DFT results

Task: estimate the vdW-DF2 result for Cs$_3$HO$_4$S (P$\bar{4}$3m, no. 215).
Answer: E$_f$ -1.6 eV/atom

Task: estimate the PBEsol result for In2S2Se (I41md).
Answer: E$_f$ -0.5 eV/atom

Q: What does LDA give for AgCl$_4$Cu$_3$ (I$\bar{4}$2m, no. 121) (remark: doubtful: it includes the strain energy of another functional's geometry)?
A: The E$_f$ is -0.5 eV/atom.

Task: estimate the PBEsol result for Cl$_6$GaTl (R$\bar{3}$, no. 148).
Answer: E$_f$ -0.9 eV/atom

Q: What does PBEsol give for Al$_5$MoTi$_2$ (Pmm2, no. 25)?
A: The E$_f$ is -0.3 eV/atom.

Task: estimate the PBEsol result for Ti2NbCu6 (P6/mmm).
Answer: E$_f$ -0.1 eV/atom

Q: What does rev-vdW-DF2 give for Ag$_5$Zr (P4/mmm, no. 123) (remark: doubtful: it includes the strain energy of another functional's geometry)?
A: The E$_f$ is 0.0 eV/atom.

Task: estimate the r²SCAN-L result for NbTaZr (I4mm, no. 107).
Answer: E$_f$ 0.1 eV/atom

Q: What does HSE06 give for ZnInCd3 (Cm)?
A: The E$_f$ is 0.1 eV/atom.

Q: What does PBEsol give for AuCa$_2$Sb (Fm$\bar{3}$m, no. 225)?
A: The E$_f$ is -0.9 eV/atom.

Task: estimate the PBEsol result for TaVGe (Imma).
Answer: E$_f$ -0.3 eV/atom

Q: What does rVV10 give for Al$_4$N$_5$Sc (I$\bar{4}$m2, no. 119)?
A: The E$_f$ is -1.5 eV/atom.

Task: estimate the SG4 result for Ca$_2$LiNRh (P4/mmm, no. 123).
Answer: E$_f$ -0.4 eV/atom

Q: What does PET-OMAD-S (machine-learned potential) give for H$_4$Lu$_4$S$_2$SeTe (C2/m, no. 12)?
A: The E$_f$ is -1.2 eV/atom.

Task: estimate the r²SCAN+rVV10 result for B$_2$Fe$_2$In (Cmmm, no. 65) (remark: not the ground state; doubtful: it includes the strain energy of another functional's geometry).
Answer: E$_f$ 0.0 eV/atom

Task: estimate the RPA@r²SCAN result for Br$_2$H$_2$Pt (Cmmm, no. 65) (remark: doubtful: it includes the strain energy of another functional's geometry).
Answer: E$_f$ 0.1 eV/atom

Q: What does r2SCAN give for HfPd$_5$ (Cmmm, no. 65)?
A: The E$_f$ is -0.6 eV/atom.

Task: estimate the r2SCAN result for Sn3BiSbSe6 (P312).
Answer: E$_f$ -0.3 eV/atom

Q: What does PET-MAD-S 1.6 (machine-learned potential) give for Br$_3$Cu$_2$IK$_6$ (C2, no. 5)?
A: The E$_f$ is -1.1 eV/atom.

Task: estimate the MACE-MPA-0 (machine-learned potential) result for CoIn$_5$La (P4/mmm, no. 123).
Answer: E$_f$ -0.3 eV/atom

Task: estimate the OFR2 result for Y2TeSe (P4mm).
Answer: E$_f$ -1.6 eV/atom

Q: What does MS-B86bl give for Y3GaAlN5 (I4mm)?
A: The E$_f$ is -1.0 eV/atom.

Task: estimate the BLYP result for Ge$_6$S$_2$SeTe$_3$ (Cm, no. 8) (remark: doubtful: it includes the strain energy of another functional's geometry).
Answer: E$_f$ 0.0 eV/atom

Task: estimate the PBEsol result for TaNi (P4/nmm).
Answer: E$_f$ -0.3 eV/atom